AgAu6In3 (space group P21/m)
functional: PET-OMAD-S (machine-learned potential)
bulk modulus: 90 GPa

AuCoS2 (space group R-3m)
functional: HSE12s
calculated smallest direct gap: 3.067 eV

Rh5Pt (space group P4/mmm), (110) surface, 5.7 Å film
functional: vdW-DF-cx
work function: 5.0 eV

AlIn2N4Sc (space group I-4)
functional: r²SCAN
volume: 14 Å³/atom

alpha-silver gallate, Ru incorporated on the Ga sublattice (Ru_Ga), 1 in 7
functional: PBEsol
substitution energy: 3.2 eV

(010)-oriented IrSi2Y2 surface (space group C2/m), 8.3 Å film
functional: PBEsol
density of states within about 0.2 eV of the Fermi level: 0.724 states/eV per atom

BeTe2Zn (space group Pmc21)
functional: PBEsol+D3(BJ)
hole mass (harmonic mean over directions): 0.324 m_e

CaP2Pd2Sr (space group Pmm2)
functional: HSE06
remark: doubtful: the cell and its end members may not have kept one structure
energy of mixing from CaPdP and SrPdP in the Pmc21 structure: 31.9 meV/atom

PtAuAg2 (space group Pmm2), (110) surface, 4.6 Å film
functional: r²SCAN
surface energy: 1.1 J/m2

(10-10)-oriented Al6FeGe2 surface (space group P-62m), 11.7 Å film
functional: HSE12
density of states within about 0.2 eV of the Fermi level: 0.166 states/eV per atom

(001)-oriented AuP4Sn5 surface (space group I4/mmm), 13.8 Å film
functional: r²SCAN
density of states within about 0.2 eV of the Fermi level: 0.350 states/eV per atom

Li2CaGe (space group Fm-3m), (110) surface, 13.9 Å film
functional: r²SCAN+D3(BJ)-ATM
density of states within about 0.2 eV of the Fermi level: 0.078 states/eV per atom

(110)-oriented zircon-type scandium orthoarsenate surface, 7.1 Å film
functional: HSE06
electron affinity: 3.8 eV

FeNbS6Ta (space group P1)
functional: DD-RSH-CAM
calculated band gap: 1.9 eV

(100)-oriented Ag2Au8Sc surface (space group C2/m), 7.1 Å film
functional: r²SCAN
mean distance to the nearest neighbour: 2.799 Å
distance between the film's outermost nuclei: 6.129 Å
shortest distance between two atoms: 2.767 Å

Ta (space group Im-3m), (001) surface, 14.8 Å film
functional: SCAN+rVV10
density of states within about 0.2 eV of the Fermi level: 0.981 states/eV per atom

Al4Ba2CuGa3 (space group C222), Tl incorporated on the Ga sublattice (Tl_Ga) (5-fold site), 1 in 9
functional: r²SCAN+SOC
remark: doubtful: it includes the strain energy of another functional's geometry
substitution energy: 0.4 eV

LaO8Sc2Y (space group Cm)
functional: LDA
remark: doubtful
hole mass (harmonic mean over directions): 2.384 m_e

TiBr2I (space group Cmcm)
functional: N12
remark: doubtful: it includes the strain energy of another functional's geometry
formation energy: -1.0 eV/atom

Ge2Se8SiSn (space group P2)
functional: HSE06
bulk modulus: 17 GPa

AlNbO5Sr (space group C2/c)
functional: HSE06
volume: 13 Å³/atom

Ta5W4Pt (space group P4/mmm), (101) surface, 12.7 Å film
functional: HSE12
density of states within about 0.2 eV of the Fermi level: 0.462 states/eV per atom

wolfram, Cd substitutional (Cd_W), 1 in 32
functional: HSE06
density of states within about 0.4 eV of the Fermi level: 0.300 states/eV per atom

WPt2 (space group Immm), (010) surface, 5.9 Å film
functional: PBEsol
surface energy: 3.4 J/m2

RbKAu2 (space group Amm2), (110) surface, 10.0 Å film
functional: MGGAC
ionization energy: 3.0 eV

(10-10)-oriented AlCaPt surface (space group P-62m), 5.9 Å film
functional: MS1
remark: doubtful
work function: 2.8 eV

GaNi14V (space group P4/mmm), neutral interstitial H (H_i), 32-atom cell
functional: N12
density of states within about 0.4 eV of the Fermi level: 1.432 states/eV per atom
spin polarisation near the Fermi level: -25.26 %
net spin moment of the cell: 6.793 μB
largest spin moment on one atom: 0.519 μB

AlPtZr (space group P-62c), neutral Zr-on-Pt antisite (Zr_Pt) (next to 6 Al and 3 Zr), 36-atom cell, from the pure elements
functional: PBEsol
formation energy: 3.8 eV

(010)-oriented InN3Sc2 surface (space group Pmmn), 4.5 Å film
functional: HSEsol
calculated smallest direct gap: 2.679 eV

CsAgTeCl6 (space group P312), (11-20) surface, 6.9 Å film
functional: r²SCAN
ionization energy: 6.7 eV

Pd2Pt3Zn4 (space group P-3m1)
functional: PET-MAD-S 1.6 (machine-learned potential)
remark: without LO-TO splitting
highest zone-center phonon frequency: 218 cm-1

powellite (calcium molybdenum oxide), Al incorporated on the Mo sublattice (Al_Mo), 12.5% Al
functional: r²SCAN
net spin moment of the cell: 3 μB
largest spin moment on one atom: 0.595 μB